First-principles data

polar Pca2₁ phase of Hf$_{0.5}$Zr$_{0.5}$O$_2$ with 3.12 cat.% Mg and compensating vacancies on 1.56% of O sites, in-plane lattice fixed to the polar phase's (001) plane at -2% biaxial strain, most stable orientation of this phase, one Zr$_{16}$Hf$_{15}$MgO$_{63}$ special quasirandom structure; r²SCAN+rVV10 (remark: not checked against measurements); shortest edge of the pseudocubic cell 4.937 Å; middle edge of the pseudocubic cell 5.137 Å; longest edge of the pseudocubic cell 5.264 Å